DFT results

Zn5Ba3 in P63/mmc, No. 194 was studied in DFT (r2SCAN), where its R(450 nm) equals 42 %, its R(550 nm) equals 55 %, its R(633 nm) equals 63 % and its R(650 nm) equals 65 %.

Within r2SCAN+U, CeLi2RbBr6 in R-3, No. 148 is found to have a spacing between the uppermost valence band and the next one of like spin of 1.48 eV and a depth of the opposite-spin valence-band top below the VBM of 1.46 eV.

Within DFT (r2SCAN), RhAg3F6 in P21/c, No. 14 is found to have a pressure coefficient of the band gap dE_g/dP of 5.0 meV/GPa, a calculated derivative of the band gap with respect to ln V of -0.26 eV, a calculated logarithmic volume derivative of the minimum direct bandgap of -0.26 eV and a bulk modulus under hydrostatic loading of 52.2 GPa.

NpBaLi2F8 in C2, No. 5 was studied in DFT (r2SCAN), where its ΔH_f equals -3.8 eV per atom.